Simulation summary

Formula; Symmetry; Case; Functional; Remark; Result
FeCo2; -; (001) film, about 8 Å thick ({0001} on the underlying hexagonal axes), with Ru for the outermost Fe; GGA-PBEsol; -; electron work function 5.21 eV
HfTiRuCu; P4mm; (110) slab, 4.4 Å film; GGA-PBEsol; -; surface energy γ 1.95 J/m²
Zn4SnSiO8; F-43m; -; GGA-PBEsol; -; ΔEf -1.71 eV/atom
Ti2GaAl; Pmmm; (110) surface, 4.6 Å film; DFT-LDA; -; electron work function 4.55 eV
MoGeSi; I4mm; (110) surface, 4.6 Å film; GGA-PBE; -; "mean nearest-neighbour distance 2.528 Å; distance between the top and bottom atomic planes of the slab 2.620 Å; separation of the closest pair of atoms 2.472 Å"
PtPdGeSi; P21/m; -; PET-MAD-S 1.6 (machine-learned potential); without LO-TO splitting; highest optical phonon frequency at Γ 350 cm^-1
α-quartz GeO2; -; (0001) slab, 5.7 Å film; r²SCAN; -; ionisation energy 8.45 eV
ScNbC2; R-3m; (11-20) slab, 8.0 Å film; r²SCAN; -; electron work function 3.77 eV
TaSSe; P2_1/m; -; PBE+D3(BJ); -; average layer spacing d_avg 6.184 Å
Pt3PdSi2; C222; -; DFT-LDA; -; density of electronic states g(E) within roughly 0.4 eV on either side of the Fermi level 0.312 states/eV per atom
B1 HfC; -; (110) slab, 9.8 Å film; r²SCAN; -; density of electronic states g(E) within roughly 0.2 eV on either side of the Fermi level 0.281 states/eV per atom
NaLiTa2O6; R3; Mg substituting for Na, 1 in 4; GGA-PBE; -; "unit-cell parameter a 5.359 Å; cell parameter along the c axis 13.89 Å; average bond length at the dopant site (6 nearest neighbors) 2.193 Å; relative change in mean atomic volume -1.455 %"
TaSe2; -; neutral Se vacancy in a sheet, 36-atom cell; r²SCAN; -; density of electronic states g(E) within roughly 0.4 eV on either side of the Fermi level 0.302 states/eV per atom
Sn2SSe; Amm2; two-dimensional structure, 1 layer; rev-vdW-DF2; -; "mean nearest-neighbour distance 2.644 Å; z_max − z_min of the atomic positions 2.814 Å; unit-cell parameter a 4.208 Å"
PdPt; P4/nmm; (100) slab, 6.9 Å film; r²SCAN; -; density of electronic states g(E) within roughly 0.2 eV on either side of the Fermi level 1.745 states/eV per atom
NaLiS2; C2/m; (010) slab, 11.4 Å film; HSE06@PBE; -; calculated smallest valence-to-conduction band gap at the same k-point 2.488 eV
TiMoN; C2/c; C substituting for N, 1 in 10; GGA-PBEsol; -; density of electronic states g(E) within roughly 0.4 eV on either side of the Fermi level 0.593 states/eV per atom
Ni3Al4; C2/m; -; GGA-PBE; -; volume per atom 14.5 Å3/atom
SnSi3C4; P3m1; -; HSE06@PBE; -; calculated smallest valence-to-conduction band gap at the same k-point 3.581 eV
In4GaAlSb6; Pm; Mg substituting for In (site 3 of 4), 1 in 8; r²SCAN; -; "unit-cell parameter a 7.868 Å; b-axis length 4.515 Å; cell parameter along the c axis 11.13 Å; average bond length at the dopant site (4 nearest neighbors) 2.780 Å; relative change in mean atomic volume -0.464 %"
WGeSi; I4mm; (100) slab, 8.2 Å film; PET-OMAD-S (machine-learned potential); -; surface energy γ 2.43 J/m²
GaAlPSb; P3m1; (11-20) slab, 16.4 Å film; PET-MAD-S 1.6 (machine-learned potential); -; surface energy γ 0.42 J/m²
Bi2SSeTe; -; two-dimensional structure; HSE; doubtful; EA 4.79 eV
ZrTiO4; I-4m2; Bi substituting for Ti, 1 in 5; GGA-PBEsol; -; "unit-cell parameter a 3.926 Å; cell parameter along the c axis 10.39 Å; average bond length at the dopant site (6 nearest neighbors) 2.196 Å; relative change in mean atomic volume 4.499 %"